- Dy₃CoGaS₇ (space group P6₃, hexagonal): r2SCAN nearest neighbours (Ga–S) 2.24 Å, nearest neighbours (Co–S) 2.44 Å, nearest neighbours (Dy–S) 2.74 Å
- Zr3CoAu (space group C2/m): r2SCAN nearest neighbours (Zr–Co) 2.47 Å, nearest neighbours (Au–Au) 2.70 Å
- YScIr₂ (space group Cmmm, orthorhombic): r2SCAN nearest neighbours (Sc–Ir) 2.87 Å, nearest neighbours (Y–Ir) 2.87 Å
- Cu₁₀Zn₂Sb₄S₁₃ (space group I4̄2m, tetragonal): r2SCAN nearest neighbours (Cu–S) 2.23 Å, nearest neighbours (Zn–S) 2.29 Å, nearest neighbours (Sb–S) 2.43 Å